Calculated properties

Task: estimate the DFT-r2SCAN result for a Ti₂Cu(001) slab [I4/mmm] (film 21.2 angstroms in thickness).
Answer: nearest-neighbor distance averaged over all atoms 2.683 Å, distance between the top and bottom atomic planes of the slab 19.35 Å and shortest interatomic distance d_min 2.666 Å

Q: What does DFT-PBEsol give for the (110) surface of TiCuAl2 [P4/mmm] (6.0 Å film)?
A: The N(E) within ~0.2 eV of E_F is 0.792 states/eV per atom.

Task: estimate the DFT-r2SCAN result for a nanosheet of MoO₂Br₂.
Answer: EA 5.59 eV

Q: What does DFT-r2SCAN give for a neutral fluorine monovacancy in Y₂H₆P₃F₃ [P321] (42-atom supercell)?
A: The cell spin magnetic moment is 1 μB and the largest single-site spin moment (m_max) is 0.059 μB.